Computed values

Formula  Space group  Case  Theory  Remark  Surface energy [J/m2]
MnNi5(010) surface  #65  5.2 Å film  LDA  doubtful: it includes the strain energy of another functional's geometry  3.04
Y2Nb2C3(001) surface  #12  10.9 Å film  HISS+SOC  doubtful: it includes the strain energy of another functional's geometry  1.88
Y5Bi4Se(100) surface  #87  19.4 Å film  r2SCAN+D3(BJ)-ATM+SOC  doubtful: it includes the strain energy of another functional's geometry  0.89
Ti3AuAl2(010) surface  #65  17.6 Å film  EAM (force field)  -  1.05
Pd2PtGe2(100) surface  #36  5.7 Å film  HSE06  doubtful: it includes the strain energy of another functional's geometry  1.16
C49 HfGe2(100) surface  -  7.6 Å film  HSE06  doubtful: it includes the strain energy of another functional's geometry  1.73
RbAgH2Br4(010) surface  #23  4.0 Å film  PET-OMat-S (machine-learned potential)  -  0.05
TaAsTe  Immm  (001) surface, 12.9 Å film  BLYP  doubtful: it includes the strain energy of another functional's geometry  0.56
Sc4AgIn2Ga  R-3m  (10-10) surface, 4.2 Å film  WC  doubtful: it includes the strain energy of another functional's geometry  1.41
VPd5(100) surface  #65  7.7 Å film  optPBE-vdW  doubtful: it includes the strain energy of another functional's geometry  1.79
Mg3HfNi4(110) surface  #123  6.5 Å film  r²SCAN  -  1.48
SrInN(100) surface  #129  5.8 Å film  vdW-DF2  doubtful: it includes the strain energy of another functional's geometry  0.77
VMoRu(001) surface  #129  9.2 Å film  PBEsol  -  2.29
NaAlSe2(001) surface  #12  5.6 Å film  TM  doubtful: it includes the strain energy of another functional's geometry  0.52
TaPdZn2(110) surface  #123  10.1 Å film  SevenNet-0 (machine-learned potential)  -  1.63
HfTi2SiC4(11-20) surface  #156  5.0 Å film  r²SCAN  -  2.04
Y5PdIn4(110) surface  #123  5.0 Å film  HISS  doubtful: it includes the strain energy of another functional's geometry  0.94
CaTi2WO8(100) surface  #12  7.0 Å film  HISS  doubtful: it includes the strain energy of another functional's geometry  0.41
Ti5Si(100) surface  #65  7.8 Å film  r2SCAN+rVV10  -  2.04
MoCr4(100) surface  #87  9.7 Å film  r2SCAN+rVV10  doubtful: it includes the strain energy of another functional's geometry  3.69
Ni5Cu4(001) surface  #139  7.0 Å film  HSE06  doubtful: it includes the strain energy of another functional's geometry  0.99
Mn2Fe3(100) surface  #12  11.5 Å film  MEAM (force field)  -  1.86
AgCu9  P4/mmm  (110) surface, 3.7 Å film  PET-OMAD-S (machine-learned potential)  -  1.74
TiTaMoAl(110) surface  #99  6.9 Å film  r2SCAN+SOC  doubtful: it includes the strain energy of another functional's geometry  2.39